Calculated properties

Within SevenNet-l3i5 (machine-learned potential), Ge₃Si₃N₈ (R3, #146) is found to have a formation energy from the elements of -0.5 eV per atom. InGa₃As₃Bi (Amm2, #38) was studied in DFT-PBEsol, where its volume per atom equals 26 Å^3/atom.